crystal & space group & theory & remark & C$_{11}$ [GPa] & C$_{12}$ [GPa] & C$_{13}$ [GPa] & C$_{33}$ [GPa] & C$_{44}$ [GPa] \\
\hline
hexagonal ZnAgAs & P6$_{3}$mc, No. 186 & PET-OMat-S (machine-learned potential) & doubtful: the cell is unstable against strain in DFT & 76.23 & 108.0 & 28.59 & 59.72 & 15.98 \\